Computed values

| compound | case | theory | E_vac − EF [eV] |
|---|---|---|---|
| GaSbSe3 | two-dimensional (2D) nanosheet | DFT-LDA | 4.3 |
| Zr2HfSnTe8 | two-dimensional (2D) nanosheet, strained +1.6% along both in-plane axes | DFT-LDA | 5.5 |